Y2Pd2Si [C2/c] by r²SCAN => resistivity times mean free path along worst axis 40.2 ×10⁻¹⁶ Ω m²